Simulation summary

Crystal, Space group, Case, Functional, Remark, Result
the reaction MoO2(acac)2* → MoO2(CH3C(O)CC(CH3)O)(acac)* + H* on Mo(110) precovered with 9.1 NH per nm², -, "1.75 nm² cell, acac: acetylacetonate", rev-vdW-DF2, "the layer has a lower arrangement that the search missed; the layer rearranges into a higher form than its reference, and a lower one may exist", d(C–H) at the transition state for the bond being cleaved 1.60 Å; magnitude of the TS imaginary frequency with the slab atoms held fixed 1103 cm⁻¹; transition-state net Bader charge of the adsorbate -2.87 e; ZPE(TS) − ZPE(reactant state) -0.15 eV
"gas-phase reaction of copper acetylacetonate, Cu(acac)2, with NH2 to form Cu(CH3C(O)CHC(CH2)O)(acac) and NH3", -, acac: acetylacetonate, PW6B95-D3(BJ)//ωB97X-D3(BJ), the same calculation in ωB97M-V missed its lab check on transition metals' reaction enthalpies, heat of reaction ΔH at 298 K -56.2 kJ/mol
CuAl2, I4/mcm, "free-standing 0.57 nm thick (110) film, 5 atomic layers, both faces Al-terminated and cut 1.35 Å above the next Al layer, with 4.9 H atoms/nm² adsorbed in an ordered layer on the top face, 300 K, current along [1-1-1]", PBEsol on rescaled r²SCAN geometries, not checked against measurements, ballistic conductance per unit width for a Fermi level shift of +0.2 eV 3.78 G₀/nm
"Si0.5Ge0.5(100)-(2×1), with one H on each dimer atom", -, "etch step (*Ge)SiH3 + *Ge-H → *Ge + *Ge + SiH4(g) (SiH4 leaving, with a neighbour's H; once the site has reacted with 2 H2), at the Si that starts bonded to H at 1.48, H at 1.48, H at 1.49 and Ge at 2.39 Å, whose 2.39 Å bond breaks, 1.22 nm² cell", rev-vdW-DF2//r²SCAN+rVV10, r2SCAN+rVV10 missed its lab check on desorption; may include the relief of strain in an etched pit; one random arrangement of the alloy, net energy change of the reaction ending in isolated products 0.77 eV; energy required to desorb the volatile reaction product 0.28 eV
aluminum nitride, -, "defect pair of zinc on the aluminum site and a hydrogen interstitial defect, net magnetization 0 μB (q = 0), 1 μB (q = -1), metastable geometry for q = 0", r²SCAN, "one charge is never the lowest (negative U); other motions may carry the capture; one vibration describes it poorly; from an extrapolated curve; such barriers missed their lab check, and real ones can be far lower", "non-radiative hole-capture barrier by Marcus theory, starting from charge state -1 0.00 eV"
orthorhombic disilicon dinitride oxide, #36, "defect pair of phosphorus on the silicon site and phosphorus on the silicon site, defect charge -2, C1 point symmetry", HSE06 at r²SCAN's lattice, -, shortest P–N bond length at the defect 1.527 Å
Al8SbAs7, F-43m, "Ge on As's site, an ordered alloy, on the 24g site with 4 Al neighbours at a mean 2.47 Å, with the pure elements as reservoirs", HSE06, not checked against measurements, "formation energy (E_F = E_g/2) 1.74 eV; energetically most favorable charge state, Fermi level halfway between VBM and CBM -1 e; E_form at the VBM (q = 0) 2.14 eV; E_form at the VBM (q = -1) 2.57 eV"
cubic cobalt disilicide, #225, V_Co–B complex, r²SCAN, "not checked against measurements; the lowest interstitial has a host atom off its site, which may take a high barrier to reach; in the undisturbed crystal it would dissolve less, bind to vacancies much more strongly and perhaps move faster", common logarithm of the vacancy content per matrix atom that puts half of the B in B–vacancy complexes at 100 °C -19.7; common logarithm of the vacancy content per matrix atom that puts half of the B in B–vacancy complexes at 400 °C -10.7; common logarithm of the vacancy content per matrix atom that puts half of the B in B–vacancy complexes at 800 °C -6.6